DFT results

Ti2InTe4 (space group P2/m, monoclinic) (on the lattice of Zr2InTe4) was studied in MACE-MPA-0 (machine-learned potential), where its compression modulus equals 15 GPa. WMo2S2Se4 (space group Cm, monoclinic) (-3.6% biaxial strain in the (001) plane, other dimensions held) was studied in rev-vdW-DF2, where its strain energy equals 28.45 meV/atom and its mean in-plane normal stress in the tension-positive convention equals -6.872 GPa. Rh2Cu3Pt3 (space group C222, orthorhombic) was studied in DFT (LDA) (remark: doubtful: it includes the strain energy of another functional's geometry), where its ΔHf equals 0.02 eV/atom. Within r2SCAN+D3(BJ), Na2H11PO8 (space group Pmn2_1, orthorhombic) (+3% uniaxial strain along [100]) is found to have a lowest zone-centre optic mode frequency (negative when imaginary) of 56.13 1/cm.